PBEsol ΔSCF on r2SCAN+rVV10 geometries predicts that a surface Hf atom (bonded to 6 O, and to Cl of the adsorbate; 1.1 Å below the adsorbate-free surface's top heavy atom) beside reacted HCl (split into Cl (on Hf) and H (on O)) on hydroxylated (001) surface of monoclinic HfO₂ with 7.6 bridging OH groups per nm² (areal coverage of 0.95 per square nanometer) (remark: its lab check passed, but had no case like this; its calibration, in a metal, may not carry over; other products may be lower; less sure for a transition metal in a compound) has a core-level Hf 4f7/2 binding energy (from the vacuum level of the adsorbate-free surface, calibrated to one measured line) of 21.42 eV.